{"formula": "trigonal Sc3GeS2 (11-20)", "sg": "#164", "case": "7.4 Å thick film", "xc": "MACE-MPA-0 (machine-learned potential)", "surface energy [J/m²]": 1.09}
{"formula": "hexagonal intermetallic MgFe2", "sg": "#194", "case": "neutral Mg vacancy (V_Mg), periodic cell with 36 atoms", "xc": "PBEsol+DMFT", "largest lasting moment of a d shell in the paramagnet [μB]": 1.938, "largest instantaneous moment of a d shell [μB]": 2.412}
{"formula": "L12 ScRh3 (111)", "case": "6.7 Å thick film", "xc": "DFT (r2SCAN)", "mean distance to the nearest neighbour [Å]": 2.697, "distance between the film's outermost nuclei [Å]": 4.481, "shortest distance between two atoms [Å]": 2.687}
{"formula": "W2SnS4Se2", "sg": "Cm", "case": "sheet, 1 layer", "xc": "DFT (LDA)", "remark": "doubtful", "electron affinity [eV]": 5.38}
{"formula": "chalcopyrite ZnSnP2", "sg": "#122", "case": "Cr atom occupying a Sn lattice site (Cr_Sn), 1 of 8 replaced", "xc": "DFT (PBEsol)", "net spin moment of the cell [μB]": 2, "largest spin moment on one atom [μB]": 1.937}
{"formula": "cubic intermetallic Pd4Al7Co", "sg": "#227", "case": "dopants far apart", "xc": "DFT (r2SCAN)", "remark": "doubtful", "density of states within about 0.4 eV of the Fermi level [states/eV per atom]": 0.373, "spin polarisation near the Fermi level [%]": -8.28, "net spin moment of the cell [μB]": 3.652, "interaction energy of the pair (negative for attraction) [eV]": -0.211}
{"formula": "monoclinic ScNbO4 (scandium niobium oxide)", "sg": "#15", "case": "(110) surface plane, 9.0 Å thick film", "xc": "hybrid DFT (HSE06)", "electron affinity [eV]": 2.25}
{"formula": "YIr4Ge6", "sg": "I-42m", "xc": "hybrid DFT (HSE06)", "density of states within about 0.4 eV of the Fermi level [states/eV per atom]": 0.220}
{"formula": "tetragonal intermetallic BaCa2Mg (110)", "sg": "#123", "case": "11.1 Å thick film", "xc": "PBEsol+D3", "calculated band gap [eV]": 0.00}
{"formula": "orthorhombic AgCu2GaS4 (silver copper gallium sulfide)", "sg": "#31", "case": "(010) surface plane, 12.7 Å thick film", "xc": "DFT (PBEsol)", "work function [eV]": 5.58}
{"formula": "CoNi7Si2Ge2", "sg": "Pm", "case": "Al substituting for Si (next to 10 Ni), 1 in 4", "xc": "DFT (r2SCAN)", "density of states within about 0.4 eV of the Fermi level [states/eV per atom]": 0.465}
{"formula": "Mn3N2 (manganese nitride)", "case": "(101) film, t ≈ 11 Å, outermost Mn atoms replaced with Co", "xc": "HSE03", "remark": "doubtful: this k-mesh is coarse for a metal", "work function [eV]": 4.42}
{"formula": "monoclinic Zn3Ta2O8 (zinc tantalum oxide)", "sg": "#15", "case": "Ge atom occupying a Zn lattice site (Ge_Zn) (site 1 of 2), 1 of 6 replaced", "xc": "AM05", "remark": "doubtful: it includes the strain energy of another functional's geometry", "substitution energy [eV]": 1.60}
{"formula": "HfIr3B4", "sg": "P63/m", "case": "neutral Ir-on-Hf antisite, 32-atom cell", "xc": "DFT (r2SCAN)", "mean outward shift of the defect site's first shell of neighbours [Å]": -0.028, "largest shift of a host atom [Å]": 0.206}
{"formula": "tetragonal YZnRhGe2 (yttrium zinc rhodium germanide)", "sg": "#119", "xc": "hybrid DFT (HSE06)", "density of states within about 0.2 eV of the Fermi level [states/eV per atom]": 0.286}
{"formula": "monoclinic Ir2NiGe4 (iridium nickel germanide)", "sg": "#12", "case": "(110) surface plane, 10.1 Å thick film", "xc": "hybrid DFT (HSE06)", "density of states within about 0.2 eV of the Fermi level [states/eV per atom]": 0.311}